Holes in MgCd7O8 (space group P3m1) was studied in r2SCAN + SOC (remark: The undoped crystal's own electrons and holes change the coefficient by 10 μV/K or more up to 10¹⁹ per cm³ at 600 K and up to 10²⁰ at 900 K, and the second set's often at heavier doping and lower temperature too. Those values, of which some even have their sign reversed, hang on the gap, and on giving electrons and holes the same relaxation time. r2SCAN usually makes a gap too narrow. HSE06 gives these bands a gap of 1.45 eV), where its S at carrier concentration 1e+18 cm⁻³ and T = 900 K equals -227 μV/K, its S at carrier concentration 1e+19 cm⁻³ and T = 900 K equals 26 μV/K, its S at carrier concentration 1e+20 cm⁻³ and T = 900 K equals 377 μV/K and its S at carrier concentration 1e+21 cm⁻³ and T = 900 K equals 201 μV/K.
Within r2SCAN + SOC, n-type carriers in stannite copper magnesium tin selenide (remark: The undoped crystal's own electrons and holes change the coefficient by 10 μV/K or more up to 10¹⁸ per cm³ at 600 K and up to 10¹⁹ at 900 K, and the second set's often at heavier doping and lower temperature too. Those values hang on the gap, and on giving electrons and holes the same relaxation time. r2SCAN usually makes a gap too narrow. HSE06 gives these bands a gap of 0.91 eV) is found to have a S at carrier concentration 1e+18 cm⁻³ and T = 900 K of -89 μV/K, a S at carrier concentration 1e+19 cm⁻³ and T = 900 K of -125 μV/K and a S at carrier concentration 1e+20 cm⁻³ and T = 900 K of -121 μV/K.
Holes in Sr$_3$Ca$_2$Si$_2$N$_6$ (space group C2/c, No. 15) was studied in r2SCAN + SOC, where its S at carrier concentration 1e+18 cm⁻³ and T = 900 K equals 717 μV/K, its S at carrier concentration 1e+19 cm⁻³ and T = 900 K equals 519 μV/K, its S at carrier concentration 1e+20 cm⁻³ and T = 900 K equals 323 μV/K and its S at carrier concentration 1e+21 cm⁻³ and T = 900 K equals 142 μV/K.
Within HSE06 + SOC, n-type carriers in β-zinc pyrovanadate is found to have a S at carrier concentration 1e+18 cm⁻³ and T = 900 K of -822 μV/K, a S at carrier concentration 1e+19 cm⁻³ and T = 900 K of -624 μV/K, a S at carrier concentration 1e+20 cm⁻³ and T = 900 K of -426 μV/K and a S at carrier concentration 1e+21 cm⁻³ and T = 900 K of -232 μV/K.
Holes in Y$_2$ScAlO$_6$ (space group P2$_1$/c, No. 14) was studied in HSE06 + SOC, where its S at carrier concentration 1e+18 cm⁻³ and T = 900 K equals 806 μV/K, its S at carrier concentration 1e+19 cm⁻³ and T = 900 K equals 608 μV/K, its S at carrier concentration 1e+20 cm⁻³ and T = 900 K equals 411 μV/K and its S at carrier concentration 1e+21 cm⁻³ and T = 900 K equals 226 μV/K.
Holes in Cs$_2$TlBiF$_6$ (space group Fm$\bar{3}$m, No. 225) was studied in HSE06 + SOC, where its S at carrier concentration 1e+18 cm⁻³ and T = 900 K equals 515 μV/K, its S at carrier concentration 1e+19 cm⁻³ and T = 900 K equals 319 μV/K and its S at carrier concentration 1e+20 cm⁻³ and T = 900 K equals 143 μV/K.
N-type carriers in phosphenic fluoride (space group P2$_1$2$_1$2$_1$, No. 19) was studied in HSE06 + SOC, where its S at carrier concentration 1e+18 cm⁻³ and T = 900 K equals -566 μV/K, its S at carrier concentration 1e+19 cm⁻³ and T = 900 K equals -369 μV/K and its S at carrier concentration 1e+20 cm⁻³ and T = 900 K equals -183 μV/K.
Within HSE06 + SOC, n-type carriers in SrAl$_2$GeO$_6$ (space group C2/c, No. 15) is found to have a S at carrier concentration 1e+18 cm⁻³ and T = 900 K of -530 μV/K, a S at carrier concentration 1e+19 cm⁻³ and T = 900 K of -334 μV/K and a S at carrier concentration 1e+20 cm⁻³ and T = 900 K of -152 μV/K.
Within r2SCAN + SOC, holes in Zn$_2$GaO$_2$N (space group Cmc2$_1$, No. 36) is found to have a S at carrier concentration 1e+18 cm⁻³ and T = 900 K of 817 μV/K, a S at carrier concentration 1e+19 cm⁻³ and T = 900 K of 619 μV/K, a S at carrier concentration 1e+20 cm⁻³ and T = 900 K of 422 μV/K and a S at carrier concentration 1e+21 cm⁻³ and T = 900 K of 233 μV/K.
Within HSE06 + SOC, holes in Cu2MoS4 (space group P-42m) is found to have a S at carrier concentration 1e+18 cm⁻³ and T = 900 K of 756 μV/K, a S at carrier concentration 1e+19 cm⁻³ and T = 900 K of 558 μV/K, a S at carrier concentration 1e+20 cm⁻³ and T = 900 K of 362 μV/K and a S at carrier concentration 1e+21 cm⁻³ and T = 900 K of 177 μV/K.
N-type carriers in Y$_2$Ag$_2$TeSe$_3$ (space group Cm, No. 8) was studied in r2SCAN + SOC, where its S at carrier concentration 1e+18 cm⁻³ and T = 900 K equals -593 μV/K, its S at carrier concentration 1e+19 cm⁻³ and T = 900 K equals -402 μV/K, its S at carrier concentration 1e+20 cm⁻³ and T = 900 K equals -222 μV/K and its S at carrier concentration 1e+21 cm⁻³ and T = 900 K equals -114 μV/K.
Holes in barium oxide (space group P6$_3$/mmc, No. 194) was studied in HSE06 + SOC, where its S at carrier concentration 1e+18 cm⁻³ and T = 900 K equals 808 μV/K, its S at carrier concentration 1e+19 cm⁻³ and T = 900 K equals 609 μV/K, its S at carrier concentration 1e+20 cm⁻³ and T = 900 K equals 412 μV/K and its S at carrier concentration 1e+21 cm⁻³ and T = 900 K equals 221 μV/K.
Within r2SCAN + SOC, holes in AgB$_4$O$_6$F (space group C2, No. 5) (remark: The holes are so heavy that they may hop rather than move in bands, which the calculation assumes) is found to have a S at carrier concentration 1e+18 cm⁻³ and T = 900 K of 843 μV/K, a S at carrier concentration 1e+19 cm⁻³ and T = 900 K of 644 μV/K, a S at carrier concentration 1e+20 cm⁻³ and T = 900 K of 445 μV/K and a S at carrier concentration 1e+21 cm⁻³ and T = 900 K of 243 μV/K.
N-type carriers in tetragonal CsAuI$_3$ perovskite (space group I4/mmm, No. 139) was studied in r2SCAN + SOC (remark: The undoped crystal's own electrons and holes change the coefficient by 10 μV/K or more up to 10¹⁸ per cm³ at 600 K and up to 10¹⁹ at 900 K, and the second set's often at heavier doping and lower temperature too. Those values hang on the gap, and on giving electrons and holes the same relaxation time. r2SCAN usually makes a gap too narrow. HSE06 gives these bands a gap of 0.73 eV), where its S at carrier concentration 1e+18 cm⁻³ and T = 900 K equals -90 μV/K, its S at carrier concentration 1e+19 cm⁻³ and T = 900 K equals -227 μV/K, its S at carrier concentration 1e+20 cm⁻³ and T = 900 K equals -214 μV/K and its S at carrier concentration 1e+21 cm⁻³ and T = 900 K equals -61 μV/K.
Holes in TeSeO4 (space group Cc) was studied in HSE06 + SOC, where its S at carrier concentration 1e+18 cm⁻³ and T = 900 K equals 788 μV/K, its S at carrier concentration 1e+19 cm⁻³ and T = 900 K equals 589 μV/K, its S at carrier concentration 1e+20 cm⁻³ and T = 900 K equals 391 μV/K and its S at carrier concentration 1e+21 cm⁻³ and T = 900 K equals 195 μV/K.
Within HSE06 + SOC, n-type carriers in Al$_2$SiSe (space group I$\bar{4}$2d, No. 122) is found to have a S at carrier concentration 1e+18 cm⁻³ and T = 900 K of -612 μV/K, a S at carrier concentration 1e+19 cm⁻³ and T = 900 K of -415 μV/K, a S at carrier concentration 1e+20 cm⁻³ and T = 900 K of -228 μV/K and a S at carrier concentration 1e+21 cm⁻³ and T = 900 K of -87 μV/K.